Simulation summary

crystal, case, method, remark, Si 2p3/2 binding energy shift relative to Si bonded to 3 H and N in gas-phase SiH3(NSi2H6) [eV]
"dried non-crystalline SiO2 with strained, surface-exposed Si and free OH at an areal density of 1.4 nm⁻²", "Si atom (in SiH3; bonded to 3 H, and to O of the surface) of reacted trisilylamine (split into H6NSi2 (on Si) and SiH3 (on O)), adsorbate coverage of 0.69 per nm²", PBEsol ΔSCF on r2SCAN+rVV10 geometries, "not checked against measurements; one small patch, and a learned potential made the glass; the surface is metastable, as it has a lower form; other products may be lower", 0.02